With MS0, we obtain for Ga3AlN4 (P-43m) an enthalpy of mixing ΔH_mix from the F-43m end members AlN and GaN of -0.987 meV atom⁻¹.
Calculations on GaAl3N4 (P-43m) with LDA (remark: doubtful: it includes the strain energy of another functional's geometry) yield an enthalpy of mixing ΔH_mix from the F-43m end members AlN and GaN of 0.248 meV atom⁻¹.